First-principles data

1. Sn3PbS2Se2, sheet: HSE06 (remark: doubtful: the step to a band edge, which was taken from another method's bands, may not hold here) ionization potential 4.7 eV
2. In2Ga2SSe3 (No. 8), isolated sheet, 1 layer: LDA (remark: doubtful) ionization potential 6.1 eV